{"formula": "monoclinic hafnium oxide", "case": "Ta at the Hf position next to Si at the Hf position (Ta_Hf–Si_Hf), charge 0, C1 symmetry, atom: the defect's Si, with 3 O as neighbours", "xc": "r²SCAN", "Einstein wavenumber ν̃_E in the stiffest direction with the remaining atoms held fixed [1/cm]": 569, "single-atom vibrational frequency along the axis of intermediate stiffness with all other atoms frozen [1/cm]": 498, "ν̃_E (softest axis, all other atoms fixed) [1/cm]": 446}
{"formula": "wurtzite AlN", "sg": "P63mc", "case": "C on N's site next to S on N's site, charge 0, Cs symmetry, atom: the defect's C, with 4 Al as neighbours", "xc": "RPBE at r²SCAN's lattice", "Einstein wavenumber ν̃_E in the stiffest direction with the remaining atoms held fixed [1/cm]": 776}
{"formula": "BN (boron nitride)", "sg": "F-43m", "case": "O at the N position next to C at the B position (O_N–C_B), charge 0, C3v symmetry, atom: the defect's C, with 3 N as neighbours", "xc": "PBEsol at r²SCAN's lattice", "largest wavenumber from the one-atom partial Hessian (rest of the 96-site supercell frozen, one k-point) [1/cm]": 1042}
{"formula": "4H-silicon carbide", "case": "O at the C position (O_C), 4H polytype, charge +1, Cs symmetry, atom: the defect's O, with 3 Si as neighbours", "xc": "HSE06 at r²SCAN's lattice", "Einstein wavenumber ν̃_E in the stiffest direction with the remaining atoms held fixed [1/cm]": 481}
{"formula": "diamond-cubic germanium", "sg": "Fd-3m", "case": "substitutional N next to substitutional C (N_Ge–C_Ge), at the measured lattice, charge 0, C3v symmetry, atom: the defect's C, with 3 Ge as neighbours", "xc": "r²SCAN", "remark": "the cell may be too small", "Einstein wavenumber ν̃_E in the stiffest direction with the remaining atoms held fixed [1/cm]": 602, "single-atom vibrational frequency along the axis of intermediate stiffness with all other atoms frozen [1/cm]": 601, "ν̃_E (softest axis, all other atoms fixed) [1/cm]": 306}